Simulation summary

Compound & Symmetry & Method & Electron MFP at 300 K [nm] \\
\hline
Mo2 Re1 V1 & Fm-3m & phonons alone in PBEsol, at 300 K & 10.1 \\
Co2 Sc1 Si2 & I4/mmm & phonons alone in PBEsol, at 300 K & 9.1 \\
B2 LuPd & - & phonons alone in PBEsol, at 300 K & 10.6 \\
Au1 Cd1 Sn1 & F-43m & phonons alone in PBEsol, at 300 K & 16.7 \\
Ir2P & Fm-3m & phonons alone in PBEsol, at 300 K & 22.8 \\
HfSb2 & I4/mcm & phonons alone in PBEsol, at 300 K & 15.9 \\
Co1 Ga5 Yb1 & P4/mmm & phonons alone in PBEsol, at 300 K & 12.1 \\
ordered Hf$_{0.5}$Ti$_{0.5}$Ga & P4/mmm & phonons alone in PBEsol, at 300 K & 5.4 \\
δ′-dititanium nitride & I4$_1$/amd & phonons alone in PBEsol, at 300 K & 6.5 \\
Al1 Pt3 Si1 Sr1 & P-6m2 & phonons alone in PBEsol, at 300 K & 8.4 \\
Al1 Li2 Zn1 & F-43m & phonons alone in PBEsol, at 300 K & 18.5 \\
Be1 Li1 Ni2 & Fm-3m & phonons alone in PBEsol, at 300 K & 23.5 \\
Sr3RuRh5P6 & C2 & phonons alone in PBEsol, at 300 K & 1.9 \\
Li3 Ni2 Si2 & R-3m & phonons alone in PBEsol, at 300 K & 14.7 \\
B4 Mo1 Ti1 & P6/mmm & phonons alone in PBEsol, at 300 K & 5.7 \\
cubic rhenium(VI) oxide & - & phonons alone in PBEsol, at 300 K & 26.1 \\
Ca1 In5 Rh1 & P4/mmm & phonons alone in PBEsol, at 300 K & 12.0 \\
A15 Nb$_3$Bi & - & phonons alone in PBEsol, at 300 K & 4.6 \\
Ga1 Yb1 & Pm-3m & phonons alone in PBEsol, at 300 K & 6.2 \\
LaCu2Al3 & P6/mmm & phonons alone in PBEsol, at 300 K & 10.4 \\
ThPa3Co4Sn4 & I-42m & phonons alone in r2SCAN, at 300 K & 1.7 \\
SrRh2B2 & I4/mmm & phonons alone in PBEsol, at 300 K & 20.9 \\
LiCu2 & P-3m1 & phonons alone in PBEsol, at 300 K & 20.2 \\
Li2RhGa & F-43m & phonons alone in PBEsol, at 300 K & 12.4 \\